{"formula": "gaseous WCp(CO)2(NO)⁺", "case": "doublet, cation of: dicarbonyl(cyclopentadienyl)(nitrosyl)tungsten", "xc": "ωB97X-D3(BJ)", "shortest W-C distance (center to ligand) [Å]": 2.087, "longest W-C distance (center to ligand) [Å]": 2.366, "W-N distance [Å]": 1.819, "C-W-C angle [degrees]": 96, "smallest C-W-Cp angle [degrees]": 122, "largest C-W-Cp angle [degrees]": 123}
{"formula": "gaseous WMe5⁺", "case": "singlet, cation of: pentamethyltungsten", "xc": "ωB97X-D3(BJ)", "shortest W-C distance (center to ligand) [Å]": 2.052, "longest W-C distance (center to ligand) [Å]": 2.087, "smallest C-W-C angle [degrees]": 81, "largest C-W-C angle [degrees]": 135}
{"formula": "gaseous WCp(CO)(NO)⁻", "case": "doublet, anion of: carbonyl(cyclopentadienyl)(nitrosyl)tungsten", "xc": "ωB97X-D3(BJ)", "shortest W-C distance (center to ligand) [Å]": 1.943, "longest W-C distance (center to ligand) [Å]": 2.401, "W-N distance [Å]": 1.794, "C-W-Cp angle [degrees]": 123, "C-W-N angle [degrees]": 92, "Cp-W-N angle [degrees]": 145}
{"formula": "gaseous W(CO)5(CNMe)⁺", "case": "doublet, cation of: pentacarbonyl(methyl isocyanide)tungsten", "xc": "ωB97X-D3(BJ)", "shortest W-C distance (center to ligand) [Å]": 2.098, "longest W-C distance (center to ligand) [Å]": 2.170, "smallest C-W-C angle [degrees]": 84, "largest C-W-C angle [degrees]": 180}
{"formula": "gaseous W(CO)4(CNMe)⁺", "case": "doublet, cation of: tetracarbonyl(methyl isocyanide)tungsten", "xc": "ωB97X-D3(BJ)", "shortest W-C distance (center to ligand) [Å]": 1.995, "longest W-C distance (center to ligand) [Å]": 2.174, "smallest C-W-C angle [degrees]": 89, "largest C-W-C angle [degrees]": 179}
{"formula": "gaseous W(CO)2(NO)⁻", "case": "singlet, anion of: dicarbonyl(nitrosyl)tungsten", "xc": "ωB97X-D3(BJ)", "remark": "a ground state's spin is unsure", "shortest W-C distance (center to ligand) [Å]": 1.932, "longest W-C distance (center to ligand) [Å]": 1.949, "W-N distance [Å]": 1.796, "C-W-C angle [degrees]": 76, "smallest C-W-N angle [degrees]": 103, "largest C-W-N angle [degrees]": 115}
{"formula": "gaseous WCp(CO)2(NO)⁻", "case": "doublet, anion of: dicarbonyl(cyclopentadienyl)(nitrosyl)tungsten", "xc": "ωB97X-D3(BJ)", "shortest W-C distance (center to ligand) [Å]": 1.942, "longest W-C distance (center to ligand) [Å]": 2.425, "W-N distance [Å]": 1.884, "C-W-C angle [degrees]": 79, "C-W-Cp angle [degrees]": 126, "C-W-N angle [degrees]": 97}
{"formula": "gaseous WMe3⁺", "case": "triplet, cation of: trimethyltungsten", "xc": "ωB97X-D3(BJ)", "remark": "a ground state's spin is unsure", "shortest W-C distance (center to ligand) [Å]": 2.018, "longest W-C distance (center to ligand) [Å]": 2.043, "smallest C-W-C angle [degrees]": 108, "largest C-W-C angle [degrees]": 118}
{"formula": "gaseous WCp(NO)⁻", "case": "quartet, anion of: (cyclopentadienyl)(nitrosyl)tungsten", "xc": "ωB97X-D3(BJ)", "shortest W-C distance (center to ligand) [Å]": 2.370, "longest W-C distance (center to ligand) [Å]": 2.449, "W-N distance [Å]": 1.764, "Cp-W-N angle [degrees]": 147}
{"formula": "gaseous W(C2H4)(CO)5", "case": "name: pentacarbonyl(ethylene)tungsten", "xc": "ωB97X-D3(BJ)", "shortest W-C distance (center to ligand) [Å]": 2.026, "longest W-C distance (center to ligand) [Å]": 2.374, "smallest C-W-C angle [degrees]": 86, "largest C-W-C angle [degrees]": 176, "smallest C-W-C2H4 angle [degrees]": 88, "largest C-W-C2H4 angle [degrees]": 180}
{"formula": "gaseous W(vinyl)Cl5⁺", "case": "doublet, rearranged, cation of: pentachloro(vinyl)tungsten", "xc": "ωB97X-D3(BJ)", "shortest W-C distance [Å]": 3.507, "shortest W-Cl distance [Å]": 2.198}